First-principles data

| compound | space group | system | theory | defect formation energy [eV] |
|---|---|---|---|---|
| Ti2Ba3O7 | Fmm2 | neutral Ti monovacancy (VTi), at the Ti-rich extreme | r2SCAN meta-GGA | 13.35 |
| wurtzite GaAs | P63mc | neutral As vacancy, As-rich | r2SCAN meta-GGA | 3.69 |
| BaAg2GeS4 | I-42m | neutral Ag vacancy, Ag-rich | r2SCAN meta-GGA | 0.26 |
| ordered Hg0.5Cd0.5S | Pna21 | neutral S monovacancy (VS), Wyckoff position 4a at (0.08, 0.62, 0.63), S-rich limit | r²SCAN+rVV10 | 1.89 |
| Ba5Sn3 | I4/mcm | neutral Sn vacancy, site 8h at 0.39 0.89 0, Sn-rich | r2SCAN meta-GGA | 2.17 |
| CoFe3 | P4/mmm | neutral Fe monovacancy (VFe), Wyckoff position 1a at (0, 0, 0), Fe-rich limit | r2SCAN meta-GGA | 2.02 |
| Be13Ho | Fm-3c | neutral Be monovacancy (VBe), Be-rich growth, Wyckoff site 8b at x = 0, y = 0, z = 0 | r2SCAN meta-GGA | 0.94 |
| Al4Ca | I4/mmm | neutral Ca monovacancy (VCa), at the Ca-rich extreme | r2SCAN meta-GGA | 2.28 |